ωB97X-D3(BJ) predicts that the gas-phase ligand-exchange reaction Co(CH$_2$CHCH$_2$)(CO)$_3$ + SiH(CH$_3$)$_3$ → CoH(CO)$_3$ + Si(CH$_2$CHCH$_2$)(CH$_3$)$_3$ has a Co-C distance (reacting bond in the first reactant) of 1.99 Å, a Co-C Mayer bond order (reacting bond in the first reactant) of 1.93, a Hirshfeld charge on the Co in the first reactant of -0.02 e, a Si-H distance (reacting bond in the second reactant) of 1.49 Å, a Si-H Mayer bond order (reacting bond in the second reactant) of 0.94 and a Hirshfeld charge on the Si in the second reactant of 0.36 e.